Simulation summary

r2SCAN meta-GGA run on ordered Zr0.5Ti0.5C(11-20) slab [R-3m], 8.0 Å thick layer (remark: doubtful: it includes the strain energy of another functional's geometry) finished: surface energy = 3.5 J/m²
MACE-MPA-0 (machine-learned potential) run on In2Ga3AlN6 [P3m1], neutral nitrogen vacancy defect (Vac_N) (site 2 of 6), 36-atom supercell, referenced to the pure elements finished: formation energy = 2.5 eV
optB88-vdW run on Al [Fm-3m] finished: bulk modulus = 69 GPa [measured: bulk modulus 75.2 GPa]
PBE0@PBE run on ordered Mg0.5Cd0.5S0.5Se0.5(11-20) slab [P3m1], 6.2 Å thick layer finished: electron affinity = 3.1 eV
HSE06@PBE run on ordered Ba0.5Sr0.5F2(100) slab [Pmn21], 8.0 Å thick layer finished: calculated smallest direct gap = 7.899 eV
r2SCAN meta-GGA run on AlN [F-43m], (110) surface, 6.2 Å film finished: mean distance to the nearest neighbour = 1.817 Å, distance between the film's outermost nuclei = 4.592 Å, shortest distance between two atoms = 1.780 Å
HSE06@PBE run on monoclinic sodium hydroxide(010) slab, 8.4 Å thick layer finished: ionization potential = 5.6 eV
DFT (PBEsol) run on Ti2IrNiSi2 [Pmn21] finished: volume = 14 Å³ per atom
WC run on Ag (silver), (0001)-cut slab, about 7 Å thick, with copper in place of the outermost silver (remark: doubtful) finished: density of states within about 0.2 eV of the Fermi level = 0.371 states/eV per atom
HSE06 hybrid DFT run on Mn5O8 [C2/m], neutral interstitial hydrogen atom (H_i), simulation box of 26 atoms (remark: doubtful: this method may have relaxed the cell to another structure than the given one) finished: calculated widest gap near the Fermi level = 1.149 eV, calculated gap between filled and empty levels = 1.149 eV, net spin moment of the cell = 1 μB, largest spin moment on one atom = 3.957 μB
DFT-LDA run on YNbO4 (yttrium niobate) [P2/c] finished: hole mass (harmonic mean over directions) = 1.732 m_e
GLLB-SC run on HfZrSe4 [C2/m], sheet, 1 layer finished: calculated smallest direct gap = 1.137 eV
rSCAN run on ZrTiMoN3 [Pm] (remark: doubtful: it includes the strain energy of another functional's geometry) finished: formation energy = -1.4 eV per atom
DFT (PBE) run on ordered HfSe0.5S1.5, two-dimensional structure finished: electron affinity = 5.2 eV
DFT (PBEsol) run on trigonal Mg2 O3 Zn1 [No. 164], boron dopant on a zinc site, 1/4 substitution finished: lattice constant a = 3.079 Å, lattice constant c = 7.457 Å, mean distance from the doped site to its 6 nearest neighbours = 2.010 Å, change in volume per atom = 6.270 %
r2SCAN+D3(BJ) run on ordered TaW0.5Mo0.5S4 [Pmm2], neutral tantalum vacancy defect (Vac_Ta) (site 2 of 2), 24-atom supercell, referenced to the pure elements finished: formation energy = 7.0 eV